Computed values

## amorphous InGaZnO4, O atom (bonded to 1 In, 1 Ga and 1 Zn; 3.62 Å from the defect) at an O vacancy (charge +2; the missing O was bonded to 2 In and 1 Ga; nearest metals In at 2.3 Å, In at 2.5 Å, Ga at 3.0 Å, In at 3.2 Å and Ga at 3.4 Å)
r²SCAN results
remark: not checked against measurements; a learned potential made the glass; without the cell's charged background, about 0.2 eV higher per unit of positive charge; with the core hole its sign may differ
ΔEB(O 1s, initial state) with respect to the pristine-film O average: 0.07 eV
initial-state O 1s core-level binding energy shift relative to the same atom in the defect-free structure: 0.01 eV

## gaseous SO(OH), name: hydroxooxosulfur
binary-encounter-Bethe (BEB) theory on Hartree-Fock orbitals with an ωB97M-V threshold results
remark: not checked against measurements
total electron-impact ionization cross section at 10 eV: 0.0581 Å²
total electron-impact ionization cross section at 12 eV: 0.197 Å²
total electron-impact ionization cross section at 15 eV: 0.520 Å²
total electron-impact ionization cross section at 20 eV: 1.44 Å²
total electron-impact ionization cross section at 30 eV: 3.26 Å²
total electron-impact ionization cross section at 50 eV: 5.05 Å²

## amorphous In-Ga-Zn oxide (In:Ga:Zn = 4:2:3), Zn atom (bonded to 4 O at 1.91 to 2.12 Å), defect-free, quenched sample 5
HSE06 on r2SCAN geometries results
remark: such values missed their lab check; a learned potential made the glass
⁶⁷Zn C_Q: 28.5 MHz

## the reactant complex of the gas-phase reaction MoCl5 + HOSiH2OSiH2OH → Mo(OSiH2OSiH2OH)Cl4 + HCl, doublet; path: proton relay through the neighboring OH; second reactant: a molecular model of a pair of neighbouring silanols; surface modeled: silica
ωB97X-D3(BJ) results
r(Mo–O) for the bond made in the reaction: 2.21 angstrom
Mayer bond order of the new Mo–O bond made by the reaction: 0.33
r(H–Cl) for the bond made in the reaction: 3.40 angstrom
Mayer bond order of the new H–Cl bond made by the reaction: 0.00
r(H–O) for the bond made in the reaction: 1.79 angstrom
Mayer bond order of the new H–O bond made by the reaction: 0.07

## pair of bare Ru(0001) and, as its reference, amorphous HfO₂ with 6.7 OH/nm², initial uptake of HfCl4 after the inhibitor diethyl sulfide (100 Pa; a full layer wherever it stays), precursor partial pressure 10 Pa
transition-state theory on r2SCAN+rVV10 (no better than guessing on published processes) results
remark: this method missed its lab check on sticking probabilities; first steps on ideal surfaces, not a film's selectivity; one patch of a glass that a learned potential made; this approach missed its lab check on selectivity; uptake on HfO2 may be too high; uptake on Ru(0001) is rough
log10 of the uptake rate ratio of Ru(0001) to HfO₂ at 150 °C: 0.0

## hydroxylated (101) surface of α-cristobalite SiO₂, 4.9 OH nm⁻², all single silanols, reaction O-HfCl3* + tBuOH → O-HfCl2(OtBu)* + HCl (co-reactant's ligand exchange; following O-H* + HfCl4 → O-HfCl3* + HCl; the grafted Hf is bonded to one O and one OH of the surface), cell cross-section 1.63 nm² parallel to the surface
transition-state theory on HSE06-D3(BJ)//r2SCAN+rVV10 results
remark: r2SCAN+rVV10 missed its lab check on barriers; the products lie above the transition state
log10 k (s⁻¹) for barrier crossing from the adsorbed state, 100 °C: 2.0
log10 k (s⁻¹) for barrier crossing from the adsorbed state, 200 °C: 4.2
log10 k (s⁻¹) for barrier crossing from the adsorbed state, 300 °C: 5.6
log10 k (s⁻¹) for barrier crossing from the adsorbed state, 400 °C: 6.6

## decomposition of adsorbed SiClN(C(CH₃)(NCH(CH₃)₂))(CH(CH₃)₂) to adsorbed SiN(C(CH₃)(NCH(CH₃)₂))(CH(CH₃)₂) and an adsorbed chlorine atom on the Co/Si-terminated (100) surface of CoSi
RPBE//rev-vdW-DF2 results
activation energy (Ea) relative to the adsorbed reactant state: 0.13 eV

## bare W(110), reaction Hf(NMe2)4 → C8H23HfN4* + H* (by C-H scission; Hf(NMe2)4 = tetrakis(dimethylamido)hafnium) at a full inhibitor layer of ethanol (bound by EtOH → C2H5O* + ½ H2; 6.7 per nm²), less one molecule per cell,, 1.48 nm² cell, gas at 10 Pa
transition-state theory on rev-vdW-DF2//r2SCAN+rVV10 results
remark: not checked against measurements; assumes that the H is carried off; its electronic state is in doubt; the reference layer relaxed to a lower form; with estimated vibrations
log10 of the net rate per site in s⁻¹ at 150 °C, ignoring competing reactions: -16.1
log10 of the net rate per site in s⁻¹ at 250 °C, ignoring competing reactions: -14.4
log10 of the net rate per site in s⁻¹ at 350 °C, ignoring competing reactions: -13.1

## lone Ru adatom on the Pd-alloyed Mo(110) surface, with Pd in 25% of top-layer sites
r2SCAN+rVV10 results
remark: the added element's arrangement is assumed
shortest adatom–Mo bond length at the saddle point of the hop with the lowest activation energy: 2.16 angstrom
height above the topmost atom of the clean surface at the saddle point of the lowest-barrier hop: 1.74 angstrom
q_Bader(TS), lowest-barrier hop: -0.32 e
absolute value of the Hirshfeld-projected spin moment on the adatom, easiest-hop TS: 0.00 Bohr magnetons

## rearranged NH₂/NH-functionalized a-Si₃N₄ surface, one impact of a neutral 15 eV Ar atom, normal incidence, impact parameters 1.12 Å to N (4.2 Å deep) and 0.41 Å to Si (5.2 Å deep), slab at 0 K, depth measured from the topmost host atom, positive inward
r2SCAN molecular dynamics results
remark: the total energy wasn't well conserved; one trajectory, not a mean; a learned potential made the glass
potential energy change ΔV at 286.3 fs along the trajectory: 3.38 eV

## Σ85 (760)[001] symmetric tilt grain boundary in fcc Al
LAK + Landauer transport results
remark: the same calculation in r2SCAN missed its lab check
resistance-area product: 0.223 fΩ m²
mean electron reflectance: 23.0 %
area-normalised Landauer conductance, G/A: 1.030 ×10¹⁵ S/m²

## gaseous MoOCl(OEt), name: chloro(ethoxo)oxomolybdenum
ωB97M-V//ωB97X-D3(BJ) results
ground-state spin multiplicity (2S + 1): 3